Relaxed structures from a DFT study of Ni on Ge's site at the perfect screw dislocation in Ge (Fd-3m)

They can include metastable forms and reference structures, such as a clean host or a free molecule. Learned potentials proposed many of the starting structures, and made any amorphous part.

The defect in the dipole's cell (Ge575Ni, charge +2), relaxed in r2SCAN:
576
Lattice="21.2816 -19.7002 2.0054 20.7081 19.7002 -2.014 0 0 16.0607" pbc="T T T"
Ge 30.175 10.247 -0.998
Ge 27.843 9.466 -0.764
Ge 13.862 6.912 -0.667
Ge 13.864 9.374 -0.733
Ge 25.526 6.189 -0.564
Ge 16.184 10.208 -0.589
Ge 23.174 10.281 -0.57
Ge 25.486 13.588 -0.607
Ge 18.552 6.138 -0.496
Ge 20.867 6.978 -0.485
Ge 20.856 9.441 -0.526
Ge 16.177 12.669 -0.547
Ge 23.166 12.746 -0.512
Ge 18.492 13.507 -0.472
Ge 18.586 3.678 -0.349
Ge 18.461 15.966 -0.319
Ge 20.769 16.821 -0.306
Ge 14.187 -0.472 0.044
Ge 16.446 0.38 -0.038
Ge 40.793 0.396 0.021
Ge 20.715 19.278 -0.04
Ge 5.836 0.471 0.086
Ge 30.08 0.514 0.281
Ge 25.745 -3.67 0.377
Ge 14.116 -2.937 0.372
Ge 5.716 2.922 0.376
Ge 36.07 3.616 0.415
Ge 28.061 -2.835 0.52
Ge 33.759 2.743 0.538
Ge 8.047 3.675 0.626
Ge 11.835 -3.876 0.669
Ge 8.046 6.155 0.727
Ge 30.444 -6.997 0.849
Ge 11.827 -6.296 0.75
Ge 31.357 6.959 0.888
Ge 10.356 9.426 0.994
Ge 31.36 9.424 0.959
Ge 9.472 -6.99 1.088
Ge 10.36 6.958 1.083
Ge 32.75 -6.184 1.194
Ge 29.013 6.239 1.23
Ge 12.686 10.213 1.229
Ge 29.014 3.805 1.315
Ge 26.678 10.284 1.287
Ge 7.063 -2.774 1.439
Ge 12.751 2.803 1.397
Ge 15.047 6.113 1.388
Ge 17.358 9.404 1.436
Ge 24.35 9.468 1.422
Ge 26.675 12.755 1.35
Ge 14.999 13.492 1.444
Ge 32.52 -3.734 1.459
Ge 15.068 3.649 1.543
Ge 22.043 6.165 1.531
Ge 17.368 6.943 1.484
Ge 24.36 7.004 1.454
Ge 19.675 10.242 1.479
Ge 19.664 12.703 1.531
Ge 21.977 13.544 1.517
Ge 4.749 -3.642 1.569
Ge 26.718 2.907 1.585
Ge 34.934 -2.957 1.672
Ge 10.754 -0.566 1.675
Ge 19.763 2.856 1.693
Ge 22.071 3.702 1.671
Ge 21.944 16.004 1.672
Ge 34.935 -0.507 1.936
Ge 26.657 0.445 1.911
Ge 17.541 -0.452 2.03
Ge 24.396 -0.404 1.987
Ge 2.289 0.439 1.993
Ge 12.97 0.374 1.96
Ge 19.845 0.399 1.977
Ge 37.266 0.356 2.017
Ge 6.974 -0.338 2.116
Ge 20.033 -16.846 2.292
Ge 22.34 -15.99 2.305
Ge 22.256 -3.698 2.295
Ge 17.6 -2.911 2.275
Ge 24.573 -2.852 2.336
Ge 22.324 -13.526 2.443
Ge 19.96 -7 2.438
Ge 22.277 -6.159 2.444
Ge 15.289 -3.755 2.382
Ge 37.242 2.809 2.378
Ge 4.546 3.746 2.387
Ge 17.657 -12.771 2.487
Ge 24.639 -12.684 2.511
Ge 17.651 -10.305 2.536
Ge 24.642 -10.218 2.542
Ge 19.97 -9.464 2.488
Ge 15.302 -6.214 2.526
Ge 29.491 -3.593 2.522
Ge 15.337 -13.614 2.582
Ge 26.964 -6.909 2.594
Ge 10.625 -2.891 2.615
Ge 12.987 -9.502 2.743
Ge 26.96 -9.372 2.673
Ge 12.988 -7.05 2.745
Ge 32.558 3.625 2.673
Ge 29.291 -6.071 2.773
Ge 9.201 3.011 2.759
Ge 32.55 6.098 2.818
Ge 30.186 0.47 2.943
Ge 9.103 0.602 3.047
Ge 30.177 10.261 3.022
Ge 33.961 -7.027 3.211
Ge 8.299 -6.131 3.165
Ge 30.237 2.915 3.231
Ge 11.547 6.12 3.159
Ge 8.314 -3.655 3.286
Ge 11.552 3.649 3.309
Ge 27.853 7.004 3.288
Ge 13.858 9.411 3.282
Ge 27.848 9.47 3.273
Ni 31.559 -2.871 3.375
Ge 13.868 6.942 3.354
Ge 16.184 10.22 3.426
Ge 23.17 10.274 3.442
Ge 25.481 13.576 3.395
Ge 18.544 6.131 3.515
Ge 25.529 6.192 3.459
Ge 20.861 6.972 3.526
Ge 20.851 9.434 3.485
Ge 16.172 12.68 3.462
Ge 23.163 12.737 3.499
Ge 18.488 13.516 3.545
Ge 36.246 -3.748 3.614
Ge 3.539 -2.837 3.634
Ge 16.261 2.82 3.608
Ge 25.552 3.73 3.587
Ge 38.564 -2.91 3.703
Ge 23.244 2.889 3.7
Ge 18.575 3.668 3.661
Ge 18.455 15.977 3.695
Ge 20.763 16.825 3.712
Ge 28.01 -0.357 3.85
Ge 38.529 -0.452 3.958
Ge 3.38 -0.391 3.993
Ge 21.015 -0.422 4.013
Ge 16.308 0.372 3.983
Ge 23.302 0.431 3.981
Ge 40.831 0.4 4.001
Ge 20.692 19.28 4.001
Ge 13.987 -0.488 4.094
Ge 33.901 0.339 4.067
Ge 5.637 0.462 4.065
Ge 23.524 -16.805 4.286
Ge 18.85 -16.039 4.332
Ge 18.774 -3.73 4.297
Ge 21.086 -2.88 4.271
Ge 18.795 -6.191 4.44
Ge 25.844 -3.646 4.373
Ge 14.113 -2.937 4.386
Ge 31.768 -0.793 4.446
Ge 5.715 2.928 4.392
Ge 18.832 -13.573 4.475
Ge 25.816 -13.493 4.522
Ge 21.149 -12.726 4.459
Ge 21.147 -10.26 4.498
Ge 23.468 -9.418 4.535
Ge 16.478 -7.03 4.52
Ge 23.465 -6.951 4.474
Ge 28.221 -2.792 4.461
Ge 36.055 3.627 4.45
Ge 14.169 -12.794 4.637
Ge 16.482 -9.492 4.559
Ge 25.79 -6.11 4.566
Ge 11.778 -3.688 4.645
Ge 33.73 2.781 4.606
Ge 28.136 -12.67 4.689
Ge 14.166 -10.336 4.701
Ge 28.141 -10.207 4.698
Ge 7.993 3.869 4.678
Ge 30.473 -6.932 4.839
Ge 11.782 -6.168 4.751
Ge 8.005 6.292 4.755
Ge 30.468 -9.405 4.942
Ge 31.362 6.942 4.891
Ge 31.358 9.411 4.966
Ge 10.363 9.455 5.001
Ge 9.466 -6.971 5.113
Ge 32.796 -6.129 5.145
Ge 10.358 6.988 5.085
Ge 32.819 -3.637 5.183
Ge 29.052 6.128 5.241
Ge 12.679 10.271 5.24
Ge 29.068 3.64 5.345
Ge 26.66 10.307 5.297
Ge 7.071 -2.814 5.42
Ge 12.761 2.763 5.443
Ge 15.046 6.096 5.397
Ge 17.357 9.401 5.447
Ge 24.344 9.468 5.437
Ge 26.656 12.766 5.368
Ge 22.034 6.169 5.544
Ge 17.367 6.937 5.499
Ge 24.35 7.004 5.468
Ge 19.677 10.24 5.492
Ge 19.668 12.703 5.541
Ge 15.006 13.502 5.464
Ge 21.984 13.547 5.53
Ge 4.753 -3.662 5.569
Ge 35.13 -2.91 5.648
Ge 26.73 2.905 5.596
Ge 15.076 3.626 5.561
Ge 9.069 0.557 5.688
Ge 19.754 2.858 5.703
Ge 22.062 3.706 5.68
Ge 21.954 16.009 5.683
Ge 26.865 0.453 5.882
Ge 17.537 -0.455 5.992
Ge 35.206 -0.453 5.956
Ge 6.856 -0.385 5.98
Ge 24.539 -0.393 5.988
Ge 19.822 0.4 5.961
Ge 37.456 0.396 6.03
Ge 12.85 0.328 6.122
Ge 2.284 0.435 6.061
Ge 20.047 -16.844 6.299
Ge 22.352 -15.994 6.313
Ge 22.293 -3.689 6.296
Ge 17.592 -2.911 6.278
Ge 24.626 -2.843 6.332
Ge 15.284 -3.76 6.398
Ge 37.288 2.833 6.383
Ge 4.542 3.742 6.4
Ge 22.332 -13.531 6.454
Ge 17.657 -12.763 6.506
Ge 24.647 -12.688 6.525
Ge 19.974 -9.456 6.506
Ge 19.969 -6.992 6.456
Ge 15.302 -6.219 6.531
Ge 22.289 -6.151 6.46
Ge 15.336 -13.607 6.611
Ge 17.654 -10.298 6.553
Ge 24.643 -10.227 6.557
Ge 26.967 -6.942 6.613
Ge 9.201 2.883 6.625
Ge 12.981 -9.5 6.726
Ge 26.967 -9.409 6.685
Ge 12.978 -7.038 6.708
Ge 29.321 -3.648 6.654
Ge 32.51 3.634 6.734
Ge 29.29 -6.119 6.796
Ge 10.624 -3.019 6.777
Ge 32.528 6.109 6.844
Ge 30.174 10.248 7.029
Ge 10.721 -0.609 7.06
Ge 31.748 -0.611 7.054
Ge 33.949 -6.947 7.238
Ge 8.276 -6.127 7.189
Ge 31.67 -3.024 7.245
Ge 11.526 6.121 7.161
Ge 27.842 7.016 7.248
Ge 8.271 -3.657 7.334
Ge 11.511 3.645 7.287
Ge 13.859 6.926 7.348
Ge 13.858 9.393 7.272
Ge 27.841 9.47 7.255
Ge 30.202 2.867 7.398
Ge 16.182 10.212 7.437
Ge 25.483 13.587 7.423
Ge 18.551 6.139 7.533
Ge 25.528 6.186 7.461
Ge 20.866 6.979 7.545
Ge 20.853 9.442 7.503
Ge 23.172 10.281 7.459
Ge 16.177 12.672 7.476
Ge 23.163 12.746 7.518
Ge 36.285 -3.746 7.643
Ge 3.559 -2.842 7.639
Ge 16.279 2.828 7.633
Ge 25.547 3.725 7.598
Ge 18.493 13.509 7.557
Ge 38.584 -2.903 7.739
Ge 23.237 2.886 7.702
Ge 18.586 3.679 7.679
Ge 18.475 15.968 7.715
Ge 20.778 16.821 7.729
Ge 33.881 0.331 7.923
Ge 23.294 0.425 7.942
Ge 38.535 -0.452 8.028
Ge 3.518 -0.392 8.014
Ge 20.99 -0.422 7.996
Ge 27.872 -0.389 8.028
Ge 16.446 0.38 7.989
Ge 40.814 0.406 8.046
Ge 20.718 19.278 7.992
Ge 14.187 -0.473 8.072
Ge 5.835 0.471 8.115
Ge 23.517 -16.805 8.31
Ge 18.879 -16.014 8.341
Ge 18.774 -3.724 8.299
Ge 21.089 -2.879 8.267
Ge 25.775 -3.66 8.42
Ge 14.115 -2.937 8.4
Ge 30.081 0.553 8.372
Ge 5.715 2.921 8.405
Ge 36.08 3.631 8.448
Ge 18.849 -13.558 8.487
Ge 25.814 -13.498 8.546
Ge 21.161 -12.718 8.468
Ge 21.152 -10.257 8.512
Ge 23.468 -9.418 8.548
Ge 16.47 -7.028 8.535
Ge 23.464 -6.957 8.492
Ge 18.788 -6.187 8.452
Ge 16.477 -9.491 8.575
Ge 25.784 -6.123 8.579
Ge 28.095 -2.818 8.56
Ge 33.769 2.762 8.581
Ge 14.152 -12.778 8.657
Ge 14.149 -10.308 8.714
Ge 28.131 -10.206 8.746
Ge 11.834 -3.875 8.697
Ge 8.047 3.674 8.655
Ge 28.126 -12.66 8.756
Ge 11.826 -6.296 8.779
Ge 8.046 6.153 8.756
Ge 30.467 -6.963 8.879
Ge 31.354 6.969 8.918
Ge 30.465 -9.429 8.967
Ge 10.358 9.422 9.024
Ge 31.36 9.431 8.987
Ge 9.471 -6.99 9.116
Ge 10.359 6.955 9.111
Ge 32.782 -6.166 9.247
Ge 28.992 3.858 9.336
Ge 28.999 6.277 9.251
Ge 12.694 10.19 9.254
Ge 26.678 10.284 9.313
Ge 32.789 -3.697 9.383
Ge 12.749 2.804 9.424
Ge 15.043 6.119 9.409
Ge 24.351 9.467 9.45
Ge 26.674 12.754 9.378
Ge 7.058 -2.775 9.471
Ge 17.366 6.944 9.514
Ge 24.36 7.003 9.48
Ge 17.354 9.406 9.465
Ge 19.672 10.242 9.51
Ge 15.007 13.481 9.478
Ge 4.742 -3.643 9.601
Ge 26.713 2.917 9.615
Ge 15.066 3.652 9.567
Ge 22.043 6.164 9.558
Ge 19.658 12.703 9.563
Ge 21.973 13.543 9.55
Ge 35.111 -2.935 9.653
Ge 10.753 -0.565 9.704
Ge 19.762 2.856 9.72
Ge 22.071 3.7 9.697
Ge 21.934 16.001 9.714
Ge 26.638 0.451 9.935
Ge 35 -0.486 9.95
Ge 24.38 -0.398 10.015
Ge 2.29 0.436 10.025
Ge 12.97 0.375 9.987
Ge 19.846 0.399 10.001
Ge 37.312 0.375 10.041
Ge 17.542 -0.451 10.056
Ge 6.97 -0.34 10.147
Ge 20.044 -16.838 10.32
Ge 22.348 -15.985 10.334
Ge 22.244 -3.698 10.318
Ge 17.605 -2.911 10.297
Ge 15.293 -3.754 10.406
Ge 24.549 -2.847 10.355
Ge 37.262 2.824 10.406
Ge 4.544 3.738 10.418
Ge 22.326 -13.524 10.472
Ge 17.661 -12.763 10.518
Ge 24.639 -12.685 10.541
Ge 19.97 -9.461 10.518
Ge 19.961 -6.999 10.467
Ge 22.275 -6.159 10.472
Ge 15.342 -13.603 10.614
Ge 17.653 -10.301 10.566
Ge 24.64 -10.222 10.573
Ge 26.961 -6.919 10.636
Ge 15.303 -6.212 10.554
Ge 10.625 -2.891 10.644
Ge 26.955 -9.378 10.708
Ge 29.316 -3.652 10.698
Ge 32.554 3.641 10.709
Ge 12.988 -9.498 10.772
Ge 12.989 -7.046 10.773
Ge 29.297 -6.125 10.825
Ge 9.199 3.008 10.789
Ge 32.548 6.109 10.846
Ge 30.094 0.6 10.994
Ge 9.1 0.599 11.077
Ge 30.177 10.264 11.052
Ge 33.982 -7.062 11.247
Ge 8.299 -6.131 11.194
Ge 11.546 6.115 11.189
Ge 8.314 -3.656 11.316
Ge 30.2 3.009 11.26
Ge 11.551 3.644 11.338
Ge 27.847 7.017 11.321
Ge 13.86 9.394 11.316
Ge 27.845 9.478 11.305
Ge 31.618 -2.892 11.394
Ge 13.869 6.93 11.384
Ge 25.483 13.571 11.427
Ge 18.543 6.13 11.544
Ge 25.525 6.197 11.489
Ge 20.851 9.433 11.515
Ge 16.181 10.214 11.461
Ge 23.17 10.271 11.472
Ge 16.168 12.675 11.503
Ge 23.163 12.735 11.529
Ge 16.259 2.824 11.636
Ge 25.545 3.736 11.617
Ge 20.862 6.97 11.555
Ge 18.482 13.513 11.582
Ge 36.277 -3.763 11.654
Ge 38.58 -2.914 11.745
Ge 3.533 -2.842 11.672
Ge 23.238 2.891 11.73
Ge 18.575 3.667 11.69
Ge 18.431 15.973 11.752
Ge 20.746 16.821 11.76
Ge 27.961 -0.344 11.892
Ge 38.537 -0.456 11.994
Ge 3.376 -0.396 12.027
Ge 21.005 -0.421 12.042
Ge 16.309 0.373 12.011
Ge 23.289 0.434 12.012
Ge 40.834 0.399 12.036
Ge 20.684 19.277 12.04
Ge 13.988 -0.486 12.122
Ge 33.967 0.368 12.072
Ge 5.633 0.456 12.098
Ge 23.523 -16.809 12.316
Ge 18.767 -3.73 12.324
Ge 21.073 -2.879 12.296
Ge 18.865 -16.029 12.361
Ge 25.74 -3.643 12.426
Ge 14.116 -2.936 12.413
Ge 31.752 -0.575 12.35
Ge 5.71 2.921 12.424
Ge 18.838 -13.567 12.505
Ge 21.153 -12.723 12.489
Ge 21.145 -10.26 12.528
Ge 16.477 -7.028 12.55
Ge 23.456 -6.955 12.505
Ge 18.792 -6.191 12.468
Ge 28.051 -2.783 12.535
Ge 36.07 3.642 12.475
Ge 25.81 -13.503 12.552
Ge 16.482 -9.49 12.59
Ge 23.463 -9.42 12.565
Ge 25.774 -6.112 12.597
Ge 33.752 2.796 12.622
Ge 14.169 -12.787 12.668
Ge 28.129 -12.687 12.72
Ge 14.166 -10.331 12.731
Ge 28.129 -10.23 12.731
Ge 11.78 -3.687 12.673
Ge 7.989 3.858 12.711
Ge 11.783 -6.167 12.78
Ge 7.999 6.278 12.787
Ge 30.46 -6.988 12.902
Ge 31.36 6.948 12.923
Ge 30.456 -9.448 12.981
Ge 10.358 9.424 13.04
Ge 31.357 9.415 12.997
Ge 9.466 -6.969 13.143
Ge 10.352 6.965 13.12
Ge 32.814 -6.304 13.234
Ge 32.816 -3.889 13.337
Ge 29.044 6.148 13.281
Ge 12.683 10.206 13.299
Ge 26.662 10.304 13.335
Ge 29.05 3.67 13.389
Ge 15.046 6.094 13.432
Ge 26.659 12.764 13.402
Ge 7.073 -2.817 13.451
Ge 12.761 2.761 13.474
Ge 17.367 6.933 13.531
Ge 24.35 7.006 13.501
Ge 17.359 9.397 13.481
Ge 24.344 9.468 13.468
Ge 19.678 10.238 13.523
Ge 14.99 13.484 13.509
Ge 4.755 -3.666 13.602
Ge 26.716 2.917 13.631
Ge 15.077 3.625 13.593
Ge 22.034 6.168 13.575
Ge 19.669 12.701 13.574
Ge 21.985 13.545 13.561
Ge 35.087 -2.947 13.657
Ge 9.069 0.553 13.719
Ge 19.753 2.858 13.734
Ge 22.061 3.707 13.713
Ge 21.955 16.008 13.716
Ge 26.834 0.467 13.923
Ge 17.535 -0.454 14.025
Ge 35.176 -0.484 13.988
Ge 6.855 -0.388 14.012
Ge 24.514 -0.39 14.023
Ge 19.821 0.4 13.995
Ge 2.278 0.43 14.096
Ge 37.434 0.369 14.059
Ge 12.851 0.326 14.153
Ge 20.048 -16.846 14.331
Ge 22.352 -15.998 14.345
Ge 22.248 -3.689 14.338
Ge 17.591 -2.91 14.309
Ge 15.284 -3.759 14.429
Ge 24.558 -2.84 14.381
Ge 37.276 2.815 14.41
Ge 4.537 3.735 14.433
Ge 22.329 -13.536 14.485
Ge 17.661 -12.758 14.536
Ge 19.972 -9.457 14.537
Ge 19.962 -6.994 14.486
Ge 22.278 -6.152 14.49
Ge 15.343 -13.597 14.64
Ge 24.642 -12.696 14.556
Ge 17.654 -10.296 14.584
Ge 24.635 -10.235 14.586
Ge 26.951 -6.954 14.64
Ge 15.302 -6.218 14.562
Ge 26.957 -9.42 14.715
Ge 12.979 -7.037 14.739
Ge 29.253 -3.657 14.655
Ge 9.2 2.878 14.658
Ge 12.981 -9.498 14.757
Ge 29.268 -6.133 14.833
Ge 10.628 -3.02 14.807
Ge 32.513 3.629 14.753
Ge 32.527 6.104 14.87
Ge 31.726 -0.66 14.985
Ge 10.723 -0.611 15.091
Ge 8.278 -6.128 15.22
Ge 11.527 6.112 15.197
Ge 33.96 -7.041 15.305
Ge 31.598 -3.073 15.269
Ge 11.511 3.639 15.322
Ge 27.845 7.009 15.296
Ge 8.276 -3.657 15.365
Ge 30.207 2.849 15.41
Ge 25.544 3.73 15.637
Ge 36.18 -3.764 15.703
Ge 3.561 -2.843 15.671
Ge 16.279 2.827 15.666
Ge 23.234 2.888 15.738
Ge 38.512 -2.917 15.794
Ge 33.839 0.302 15.941
Ge 3.519 -0.393 16.046
Ge 20.987 -0.421 16.033
Ge 27.857 -0.403 16.046
Ge 23.291 0.428 15.984
Ge 38.505 -0.462 16.068
Ge 23.512 -16.81 16.344
Ge 18.763 -3.724 16.34
Ge 21.074 -2.878 16.314
Ge 18.87 -16.027 16.371
Ge 18.843 -13.567 16.517
Ge 21.155 -12.725 16.499
Ge 21.147 -10.264 16.542
Ge 23.452 -6.964 16.519
Ge 18.785 -6.188 16.484
Ge 25.807 -13.506 16.577
Ge 16.476 -9.492 16.606
Ge 23.463 -9.425 16.578
Ge 16.467 -7.03 16.567
Ge 25.769 -6.129 16.605
Ge 14.151 -12.78 16.686
Ge 14.148 -10.31 16.745
Ge 28.118 -12.673 16.787
Ge 28.12 -10.223 16.773
Ge 30.45 -9.455 16.997
